* hexagonal lithium antimonide, (0001) facet, 16.7 Å film: PBE0@PBE CBM depth below vacuum 1.95 eV [lab value: Li3Sb (hexagonal, P63/mmc): electron affinity 2.9 eV (n-type)]